| formula | case | functional | remark | Ga 2p binding energy shift scatter (1σ, 5 sites where the selected atom is Ga) [eV] |
|---|---|---|---|---|
| amorphous InGaZnO4 (cooled at 3 K/ps) | nearest metal to an H on metal at an O vacancy holding two H (charge +2) | LAK ΔSCF on r2SCAN geometries | not checked against measurements; a learned potential made the glass; some sites include a lasting rearrangement of the glass | 0.20 |